When [WF₄(OH)(H₂O)]⁻ in aqueous solution (triplet state, octahedral geometry) is calculated with B3LYP-D4/C-PCM with 12 explicit outer waters, the mean bond length from W to F is 2.005 Å, the mean bond length from W to hydroxide is 1.950 Å, the mean bond length from W to water is 2.153 Å, the number of hydrogen bonds donated to the outer waters is 3 and the number of hydrogen bonds accepted from the outer waters is 7.